Computed values

| Formula | System | Method | Remark | Isotropic ⁹⁵Mo hyperfine coupling a [MHz] | Axial ⁹⁵Mo hyperfine coupling b (A∥ = a + 2b) [MHz] |
|---|---|---|---|---|---|
| alpha-gallium nitride | Mo replacing Ga (Mo_Ga), charge +2, spin 1/2, about Cs symmetry, nucleus: Mo with 4 N at 1.90 to 1.93 Å, part of the defect and with the most spin | HSE06 hybrid DFT | transition-metal guests' couplings missed their lab check; the orbital term is left out, and may be large | 67.8 | 30.2 |